Calculations on α′-Ag3In (space group Pm-3m) with DFT (PBE) yield a density of states N(E) averaged over approximately E_F ± 0.2 eV of 0.307 states/eV per atom and an average Fermi velocity of 12.15 10⁵ m/s.
With r2SCAN meta-GGA, we obtain for Lu2ScAlO6 (space group I4/m) (under 4 GPa pressure) an electron effective mass of 0.86 m_e.
Calculations on Ba2LaNbO6 (space group C2/m) (+2% biaxial (100) strain at constant perpendicular cell length) with DFT (PBE) yield an energy difference ΔE with respect to the unstrained lattice of 10.92 meV per atom and a mean biaxial stress (tension positive) of 5.300 GPa.
Calculations on Tl5RbCl5Br (space group Pmmm) with DFT (PBE) yield a length of lattice vector a of 4.657 Å, a b-axis lattice constant of 6.637 Å, a c-axis lattice parameter of 13.99 Å, a theoretical density of 5.242 g cm⁻³, an average distance from each atom to its closest neighbor of 3.265 Å and a minimum first-shell coordination distance d_min of Rb of 3.318 Å.
Calculations on hexagonal Ni2Si with DFT (PBEsol) yield a theoretical density of 7.580 g cm⁻³, an average distance from each atom to its closest neighbor of 2.309 Å, a length of lattice vector a of 3.870 Å, a c-axis lattice parameter of 4.914 Å and an average distance from the Ni site to the atoms in its nearest-neighbour shell of 2.497 Å. When Ni2Si (P63/mmc) is measured, the density is 7.91 g/cm³ (θ, hexagonal, high-temperature) and a = 3.805, c = 4.89 Å (θ (Ni2In type)).
With DFT (PBE), we obtain for a nanosheet of HfZrSn2Te8 a WF of 5.01 eV.
Calculations on Ca2TiSiO6 (space group P4/mmm) ([110] axis strained uniaxially by +0.5%) with DFT (PBE) (remark: doubtful) yield a harmonic mean of the directional hole effective masses of 1.084 m_e.
With PET-OMAD-S (machine-learned potential), we obtain for IrPdGe2 (space group Pmc21) a K_0 of 154 GPa.